Computed values

According to r²SCAN, CsBe4P3 in No. 123 has a lowest ω_opt(Γ) (< 0 if imaginary) of 72.43 1/cm.
At the GGA-PBEsol level, Cd2Zn4S5Se in No. 160 shows a lowest ω_opt(Γ) (< 0 if imaginary) of 29.34 1/cm.